## Sn2GeSi (P3m1)
PBE results
atomic volume: 29 Å^3/atom

## SnTi2Ba3O9 (Cmmm), +0.75% biaxial strain parallel to (010)
PBEsol results
atomic volume: 13 Å^3/atom

## NiKRbO2 (C2/c)
PBE+U results
atomic volume: 19 Å^3/atom

## GaBPSb (P3m1), -1.6% biaxial strain parallel to (10-10)
LDA results
atomic volume: 18 Å^3/atom

## InAlO3 (P63/mmc), +1.5% biaxial strain in the (0001) plane
r²SCAN results
atomic volume: 11 Å^3/atom

## vacancy-ordered double perovskite rubidium hexabromostannate(IV)
PBEsol+D3 results
atomic volume: 33 Å^3/atom

## Ni4FeRu3 (R-3m)
PBE results
atomic volume: 12 Å^3/atom

## BiNb6Sb (Pm-3), -0.5% biaxial strain parallel to (001)
PET-OMAD-S (machine-learned potential) results
atomic volume: 18 Å^3/atom

## Ga5PAs4 (I-4m2)
MACE-MPA-0 (machine-learned potential) results
atomic volume: 23 Å^3/atom

## K2SbBiO6 (P4/mmm), at 4 GPa
SevenNet-0 (machine-learned potential) results
atomic volume: 14 Å^3/atom

## InAlN2 (P4/mmm)
PBEsol results
atomic volume: 11 Å^3/atom

## Cd2Pb8S5Te5 (Cm), ε_[100] = -1%, uniaxial
SevenNet-0 (machine-learned potential) results
atomic volume: 30 Å^3/atom